Computed values

| Formula | Space group | Functional | VRH shear modulus G [GPa] | Hill-averaged Young's modulus [GPa] | Isotropic Poisson ratio (VRH) | Longitudinal wave velocity of the polycrystalline aggregate [km s⁻¹] | vt (polycrystal) [km s⁻¹] | Debye temperature from elastic wave velocities [K] |
|---|---|---|---|---|---|---|---|---|
| Co₃Fe | #12 | SevenNet-0 (machine-learned potential) | 53.49 | 146.6 | 0.370 | 5.445 | 2.476 | 372.9 |